- gas-phase reaction Mo(NtBu)2(OiPr)2 → Mo(NtBu)2(OH)(OiPr) + propene: ωB97M(2)//PBE0-D3(BJ) (remark: not checked against measurements) reaction enthalpy ΔH_r at T = 298 K 76.6 kJ mol⁻¹